Task: estimate the PBEsol on HSE06 geometries result for the lanthanum–yttrium complex (LaZr–YZr) in monoclinic ZrO2 [P21/c] (charge -1, spin 1/2, about C1 symmetry, nucleus: Zr with 7 O at 2.04 to 2.34 Å, 4.02 Å from the atom with the most spin) (remark: this charge is never the stable one; the isotropic part is numerically unsure by about 3 MHz; the isotropic part lacks core polarization).
Answer: isotropic ⁹¹Zr hyperfine coupling a -4.70 MHz

Task: estimate the hybrid DFT (HSE06) result for the magnesium–tungsten complex (MgHf–WHf) in ordered Hf0.5Zr0.5O2 [Pc] (polar orthorhombic phase, Hf and Zr in alternate (001) planes, charge -2, spin 1, about C1 symmetry, nucleus: Zr with 7 O at 2.03 to 2.26 Å, 3.4 Å from the atom with the most spin) (remark: hardly checked against measurements for such a metal; the isotropic part is numerically unsure by about 3 MHz; the isotropic part lacks core polarization).
Answer: isotropic ⁹¹Zr hyperfine coupling a -7.78 MHz